DFT (r2SCAN) gives Fe2B (Fddd) a B-site Vzz of 0.90 ×10²¹ V/m², an electric field gradient asymmetry η at the boron nucleus of 0.08, an abs(CQ) for B of 0.886 MHz and a highest NQR transition frequency for B of 0.443 MHz. r2SCAN+rVV10 gives Cd₂Rb₂S₄Sr (C2/m, no. 12) a Rb-site Vzz of -0.44 ×10²¹ V/m², an electric field gradient asymmetry η at the rubidium nucleus of 0.20, an abs(CQ) for Rb of 1.41 MHz, a highest NQR transition frequency for Rb of 0.708 MHz, a Sr-site Vzz of 8.00 ×10²¹ V/m² and an electric field gradient asymmetry η at the strontium nucleus of 0.18. r2SCAN+rVV10 predicts that La₂SSe₂ (Cmc2₁, no. 36) has a S-site Vzz of -1.71 ×10²¹ V/m², an electric field gradient asymmetry η at the sulfur nucleus of 0.45, an abs(CQ) for S of 2.87 MHz and a highest NQR transition frequency for S of 1.48 MHz. r2SCAN+U predicts that F₉K₃MgV₂ (P3̄m1, no. 164) has a Mg-site Vzz of 0.064 ×10²¹ V/m², an electric field gradient asymmetry η at the magnesium nucleus of 0.00, an abs(CQ) for Mg of 0.306 MHz, a highest NQR transition frequency for Mg of 0.092 MHz, a V-site Vzz of -0.051 ×10²¹ V/m² and an electric field gradient asymmetry η at the vanadium nucleus of 0.00. DFT (r2SCAN) gives Al₄Cu₉Sr (I4/mcm, no. 140) a Sr-site Vzz of -0.31 ×10²¹ V/m², an electric field gradient asymmetry η at the strontium nucleus of 0.00, an abs(CQ) for Sr of 2.29 MHz, a highest NQR transition frequency for Sr of 0.382 MHz, an Al-site Vzz of -1.43 ×10²¹ V/m² and an electric field gradient asymmetry η at the aluminum nucleus of 0.03. DFT (r2SCAN) gives BaCu4As3 (P4/mmm) a Ba-site Vzz of -1.76 ×10²¹ V/m², an electric field gradient asymmetry η at the barium nucleus of 0.00, an abs(CQ) for Ba of 10.0 MHz, a highest NQR transition frequency for Ba of 5.01 MHz, a Cu-site Vzz of -2.87 ×10²¹ V/m² and an electric field gradient asymmetry η at the copper nucleus of 0.56. DFT (r2SCAN) predicts that Ba2(HF)3(AsF6)(BF4)2F (P63/mmc) has a Ba-site Vzz of -1.37 ×10²¹ V/m², an electric field gradient asymmetry η at the barium nucleus of 0.00, an abs(CQ) for Ba of 7.84 MHz, a highest NQR transition frequency for Ba of 3.92 MHz, a B-site Vzz of 0.129 ×10²¹ V/m² and an electric field gradient asymmetry η at the boron nucleus of 0.00. DFT (r2SCAN) gives EuLaPd₄Si₄ (P4/mmm, no. 123) a La-site Vzz of 0.51 ×10²¹ V/m², an electric field gradient asymmetry η at the lanthanum nucleus of 0.00, an abs(CQ) for La of 2.54 MHz, a highest NQR transition frequency for La of 0.544 MHz, a Eu-site Vzz of -1.81 ×10²¹ V/m² and an electric field gradient asymmetry η at the europium nucleus of 0.00. r2SCAN+rVV10 predicts that BaCaMgPSb (Cmc2₁, no. 36) has a Sb-site Vzz of -9.79 ×10²¹ V/m², an electric field gradient asymmetry η at the antimony nucleus of 0.42, an abs(CQ) for Sb of 129 MHz, a highest NQR transition frequency for Sb of 37.3 MHz, a P-site Vzz of -2.69 ×10²¹ V/m² and an electric field gradient asymmetry η at the phosphorus nucleus of 0.27. DFT (r2SCAN) gives Ag₃Ba₆Pd (P2₁/c, no. 14) a Pd-site Vzz of -1.90 ×10²¹ V/m², an electric field gradient asymmetry η at the palladium nucleus of 0.63, an abs(CQ) for Pd of 30.4 MHz and a highest NQR transition frequency for Pd of 8.55 MHz. DFT (r2SCAN) predicts that Al₃Ca₂Rh (R3̄m, no. 166) has an Al-site Vzz of -1.55 ×10²¹ V/m², an electric field gradient asymmetry η at the aluminum nucleus of 0.18, an abs(CQ) for Al of 5.49 MHz and a highest NQR transition frequency for Al of 1.64 MHz. DFT (r2SCAN) predicts that Ge₄InLa₄Ni₂ (C2/m, no. 12) has a Ni-site Vzz of -1.70 ×10²¹ V/m², an electric field gradient asymmetry η at the nickel nucleus of 0.47, an abs(CQ) for Ni of 6.65 MHz, a highest NQR transition frequency for Ni of 3.45 MHz, an In-site Vzz of -11.1 ×10²¹ V/m² and an electric field gradient asymmetry η at the indium nucleus of 0.55. DFT (r2SCAN) predicts that Hf3Co5B2 (P4/mbm) has a B-site Vzz of -0.28 ×10²¹ V/m², an electric field gradient asymmetry η at the boron nucleus of 0.37, an abs(CQ) for B of 0.270 MHz and a highest NQR transition frequency for B of 0.138 MHz. DFT (r2SCAN) gives PtSSb (P2₁3, no. 198) a Sb-site Vzz of 29.0 ×10²¹ V/m², an electric field gradient asymmetry η at the antimony nucleus of 0.00, an abs(CQ) for Sb of 381 MHz, a highest NQR transition frequency for Sb of 114 MHz, a S-site Vzz of 2.13 ×10²¹ V/m² and an electric field gradient asymmetry η at the sulfur nucleus of 0.00. DFT (r2SCAN) predicts that Ir₂NiPt (P4mm, no. 99) has a Ni-site Vzz of 2.73 ×10²¹ V/m², an electric field gradient asymmetry η at the nickel nucleus of 0.00, an abs(CQ) for Ni of 10.7 MHz and a highest NQR transition frequency for Ni of 5.34 MHz. r2SCAN+rVV10 predicts that Ag₂BeSnTe₄ (I4̄2m, no. 121) has an Ag-site Vzz of -4.04 ×10²¹ V/m², an electric field gradient asymmetry η at the silver nucleus of 0.00, a Be-site Vzz of -0.02 ×10²¹ V/m², a Sn-site Vzz of 3.79 ×10²¹ V/m², an electric field gradient asymmetry η at the tin nucleus of 0.00 and a Te-site Vzz of 45.7 ×10²¹ V/m².